Simulation summary

Task: estimate the r2SCAN+rVV10 result for tantalum substituting for molybdenum (Ta$_{Mo}$) in ordered W$_{0.5}$Mo$_{0.5}$S$_{1.5}$Se$_{0.5}$ [P$\bar{1}$, #2] (1 in 4).
Answer: theoretical largest spacing between adjacent energy levels near the Fermi level 0.509 eV and theoretical energy gap between occupied and unoccupied states 0.000 eV

Task: estimate the DFT-r2SCAN result for a (110) film of Nb8Mo (about 14 Å thick, with Ti for the outermost Nb).
Answer: D(E) averaged from about 0.2 eV below to about 0.2 eV above E$_F$ 1.169 states/eV per atom, spin polarization near E$_F$ 18.17 % and largest local magnetic moment (spin contribution) 1.051 μB

Task: estimate the PET-OMat-S (machine-learned potential) result for the (101) Sn$_2$AlNb$_5$ surface [I4/mcm, #140] (9.2 Å film).
Answer: surface energy γ 1.7 J/m^2

Q: What does DFT-r2SCAN give for the (100) surface of Ba2Sr6Ca [C2/m] (12.5 Å film)?
A: The surface energy γ is 0.4 J/m^2.

Task: estimate the DFT-r2SCAN result for a neutral nitrogen-site vacancy (V$_{N}$) (site 2 of 6) in AlIn$_2$N$_3$ [P3m1, #156] (36-atom cell) (remark: doubtful: the moment doesn't fit the electron count, so bands are partly filled on this k-mesh).
Answer: total spin moment per cell 0.874 μB and largest local magnetic moment (spin contribution) 0.064 μB

Task: estimate the EAM (force field) result for the (110) Pd$_4$Ti surface [I4/m, #87] (4.4 Å film).
Answer: surface energy γ 1.8 J/m^2

Q: What does DFT-r2SCAN give for the (010) Nb$_2$LaO$_6$ surface [C2/m, #12] (8.1 Å film)?
A: The VBM depth below vacuum is 3.9 eV.

Task: estimate the EAM (force field) result for Ni$_3$Pt$_3$Mo [P6$_3$/m, #176].
Answer: C44 14.54 GPa, Hill-averaged Poisson ratio 0.432, longitudinal wave velocity of the polycrystalline aggregate 3.719 km s⁻¹, shear sound speed (polycrystalline) 1.286 km s⁻¹ and Debye temperature derived from elastic moduli 185.8 K